First-principles data

the reaction HCl* + O* → OH* + Cl* on Al/Rh-terminated RhAl(110) | RPBE//rev-vdW-DF2 (remark: no saddle, as the path falls straight to the products; the top lies below the separated reactants or products) | energy of the highest point on the proposed path relative to the reactants adsorbed separately: -0.15 eV
Hf(NH)F3* + H* → Hf(NH)F2* + HF* on HfN(100) (Hf/N termination) | rev-vdW-DF2 (remark: this method missed its lab check; freeing the products takes more than this barrier; a much lower path may exist; no saddle, and the path may rise further; a reactant or product has no intact minimum) | energy of the highest point on the proposed path relative to the reactants adsorbed separately: 3.06 eV
Langmuir–Hinshelwood reaction of Ta(NH2)I4* with H* yielding Ta(NH2)I3* and HI* on N-terminated epsilon-TaN(10-11) | optB88-vdW//rev-vdW-DF2 (remark: the same calculation in rev-vdW-DF2 missed its lab check; the barrier may be far too high, as the path may not begin at the reactant's lowest pose; no saddle, and the path may rise further) | energy of the highest point on the proposed path relative to the reactants adsorbed separately: 2.27 eV
elementary step RhCl(CO)2* + Al* ⟶ Rh(CO)2* + AlCl* on Al-precovered Rh(111) at 11.9 Al per nm², supercell area of 1.01 nm² | rev-vdW-DF2 (remark: this method missed its lab check on clean surfaces' barriers; a bond is so stretched that an adsorbate may be little more than its pieces; an adsorbed state may be short-lived; it may split as it lands; the surface itself rearranges; the layer rearranges into a higher form than its reference, and a lower one may exist; the search may have missed a lower arrangement of the layer; the barrier may be too low, as DFT didn't follow the whole path; no saddle, as the path falls straight to the products) | energy of the highest point on the proposed path relative to the reactants adsorbed separately: 0.09 eV